First-principles data

## Cu2Sn3 (space group R-3c)
r2SCAN meta-GGA results
hyperbolic bandwidth: 0.00 eV
interband ε$_{2}$ averaged over 800–2500 nm: 83

## RbNaRu$_{2}$O$_{8}$ (space group P2/c)
HSE06 hybrid DFT results
calculated electronic band gap: 1.5 eV

## Sr$_{2}$CaF$_{7}$ (space group C2/m)
r2SCAN meta-GGA results
hole effective mass perpendicular to the bc plane: 7.7 m0
hole effective mass along b: 7.7 m0
effective mass of holes in the c direction: 33 m0

## AcCo$_{4}$O$_{8}$ (space group C2/m)
r2SCAN+U results
largest magnetic moment from the spin density integrated over an atomic sphere: 1.00 Bohr magnetons

## TlInS2 (space group R-3m)
r2SCAN meta-GGA results
m*$_{DOS}$ (electrons): 0.60 m0
CB effective density of states at room temperature: 1.2e+19 cm⁻³
ΔE to next CB: 1.33 eV
hole effective mass: 0.39 m0
hole density-of-states effective mass: 0.95 m0
N$_{v}$ at room temperature: 2.3e+19 cm⁻³

## RbCoRhCl6 (space group C2)
r2SCAN+U+rVV10 results
N$_{v}$ at room temperature: 2.4e+20 cm⁻³
splitting between the top valence band and the next same-spin band: 0.02 eV
magnitude of the VBM offset between spin channels: 0.04 eV

## CsEuZnSe$_{3}$ (space group Cmcm)
r2SCAN+rVV10 results
Cs 5p PDOS per atom integrated over occupied states: 6.0
mean energy of the filled cesium 5p states measured from the Fermi level: -7.96 eV
Eu 5d PDOS per atom integrated over occupied states: 1.9
Eu 4f PDOS per atom integrated over occupied states: 6.5
mean energy of the filled europium 4f states measured from the Fermi level: -0.82 eV
Zn 3d PDOS per atom integrated over occupied states: 10

## Ti$_{4}$HgCdN$_{2}$ (space group P$\bar{6}$m2)
r2SCAN meta-GGA results
Ti–N nearest-neighbor distance: 2.08 Å
Ti–Hg nearest-neighbor distance: 2.95 Å
Ti–Cd nearest-neighbor distance: 3.01 Å

## NbNi$_{4}$B$_{2}$ (space group Cmmm)
r2SCAN meta-GGA results
Nb 4d PDOS per atom integrated over occupied states: 4.1
mean energy of the filled niobium 4d states measured from the Fermi level: -3.45 eV
Ni 3d PDOS per atom integrated over occupied states: 8.8
mean energy of the filled nickel 3d states measured from the Fermi level: -2.38 eV
B 2p PDOS per atom integrated over occupied states: 2.7
mean energy of the filled boron 2p states measured from the Fermi level: -4.58 eV

## CaMg$_{4}$Ga (space group Pmma)
r2SCAN meta-GGA results
abs. cross section per particle volume (small sphere in water, 400–700 nm): 11 μm²/μm³
abs. cross section per particle volume (small sphere in water, 700–1350 nm): 2.9 μm²/μm³

## Sc$_{4}$RhAgAu$_{2}$ (space group R$\bar{3}$m)
r2SCAN meta-GGA results
real part of the dielectric function at 633 nm: -3.8
imaginary part of the dielectric function at 633 nm: 6.9

## GeF$_{2}$ (space group P2$_{1}$2$_{1}$2$_{1}$)
r2SCAN+rVV10 results
EFG tensor eigenvalue V$_{zz}$ for Ge: -18.5 ×10²¹ V/m²
germanium electric field gradient (EFG) asymmetry parameter: 0.53
absolute value of eQV_zz/h at the germanium nucleus: 87.8 MHz
highest Ge NQR frequency: 14.3 MHz